Calculations on S migration along Si⁴⁺–O–Al (Al substituting for Si⁴⁺) in amorphous SiO2 under -2.1% strain in charge state -1 (model B, across site 1, Si–O–Si angle 114°) with DFT-HSE06 yield a defect formation energy relative to the atom in c-Si and an equally charged host of 0.73 eV, a total-energy change for the migration step of -0.310 eV and a migration barrier Em of 0.74 eV.

With CCSD(T) (PySCF, basis: cc-pV(T+d)Z, threshold: 3e-05), we obtain for the insertion of SiF(OH) into the H3Si–OH bond an insertion activation energy ΔE‡ of 38.59 kJ mol⁻¹.